Ce3EuO4Br4 in P4mm, tetragonal
functional: r²SCAN+rVV10
⟨V_Bader⟩(Ce): 18.1 Å3
⟨V_Bader⟩(Eu): 17.2 Å3
⟨V_Bader⟩(O): 12.4 Å3
⟨V_Bader⟩(Br): 30.8 Å3

KPuO2 in R-3m, rhombohedral
functional: r²SCAN+U
⟨V_Bader⟩(K): 19.3 Å3
⟨V_Bader⟩(Pu): 18.9 Å3
⟨V_Bader⟩(O): 15.8 Å3

CuZnGa3 in C2/m, monoclinic
functional: r²SCAN
⟨V_Bader⟩(Cu): 14.5 Å3
⟨V_Bader⟩(Zn): 15.6 Å3
⟨V_Bader⟩(Ga): 17.4 Å3

LiScBr4 in P2/m, monoclinic
functional: r²SCAN+rVV10
⟨V_Bader⟩(Li): 3.8 Å3
⟨V_Bader⟩(Sc): 10.3 Å3
⟨V_Bader⟩(Br): 36.2 Å3

Ta3Ga in Cmcm, orthorhombic
functional: r²SCAN
⟨V_Bader⟩(Ta): 17.2 Å3
⟨V_Bader⟩(Ga): 16.8 Å3

RhPdSn4 in P4/mmm, tetragonal
functional: r²SCAN
⟨V_Bader⟩(Rh): 21.0 Å3
⟨V_Bader⟩(Pd): 21.0 Å3
⟨V_Bader⟩(Sn): 22.4 Å3

ordered SrNiAs0.5P0.5 in P-6m2, hexagonal
functional: r²SCAN
⟨V_Bader⟩(Sr): 18.6 Å3
⟨V_Bader⟩(Ni): 17.7 Å3
⟨V_Bader⟩(As): 26.5 Å3
⟨V_Bader⟩(P): 25.2 Å3

RhCl4F6 in P21/c
functional: r²SCAN+rVV10
⟨V_Bader⟩(Rh): 9.5 Å3
⟨V_Bader⟩(Cl): 22.8 Å3
⟨V_Bader⟩(F): 13.9 Å3